Simulation summary

Calculations on B4O3N2 in P1 with r²SCAN+rVV10 yield a B0 of 95 GPa.
With PBEsol, we obtain for Sc2HfTaRu4 in P4/mmm a B0 of 204 GPa.
With r²SCAN, we obtain for Sn2GeN4 in Fd-3m a B0 of 203 GPa.
With r²SCAN+rVV10, we obtain for Ba9Cd4Sb8Te in Pmc21 a B0 of 33 GPa.
Calculations on Ti3Cu in Pm-3n with r²SCAN yield a B0 of 124 GPa.
With r²SCAN+D4, we obtain for (BF3)(CF4)2(SeF4) in P1 a B0 of 7 GPa.
With r²SCAN, we obtain for Li3Cu in Pnma a B0 of 22 GPa.
With r²SCAN+U, we obtain for Ni2VO4F in C2/c a B0 of 103 GPa.
With r²SCAN+rVV10, we obtain for PtSi2As2 in P21/c a B0 of 125 GPa.
With r²SCAN, we obtain for GeSi4Se4S2 in I-4m2 a B0 of 37 GPa.
With r²SCAN+rVV10, we obtain for Ba2SnSbO6 in R3m a B0 of 145 GPa.
With r²SCAN+U, we obtain for Sr6PbFe4O10Cl6 in P-4m2 a B0 of 53 GPa.